Simulation summary

LAK on r2SCAN geometries run on amorphous multicomponent oxide with In, Ga and Zn cations in a mole ratio of 3:2:1, O atom (neighbours In at 2.02 Å (which has 4 O), In at 2.09 Å (5 O), In at 2.16 Å (5 O); 2.61 Å from the defect) at an O vacancy (charge 0; the missing O was bonded to 1 In, 1 Ga and 1 Zn; nearest metals Zn at 1.6 Å, Ga at 1.6 Å, In at 2.2 Å, Ga at 3.2 Å and Ga at 3.7 Å) (remark: such values missed their lab check; a learned potential made the glass) finished: ¹⁷O quadrupolar coupling constant C_Q = 4.59 MHz, η_Q = 0.44
DFT-r2SCAN run on amorphous InZnO_x (In/Zn = 1/1), O atom (bonded to 2 In and 2 Zn; 2.99 Å from the defect) at an O vacancy holding one H (charge +1; as H on metal; the missing O was bonded to 2 In and 2 Zn; nearest metals Zn at 1.9 Å, In at 2.1 Å, Zn at 2.6 Å, In at 3.0 Å and In at 3.6 Å) (remark: such values missed their lab check; a learned potential made the glass) finished: ¹⁷O quadrupolar coupling constant C_Q = 1.93 MHz, η_Q = 0.20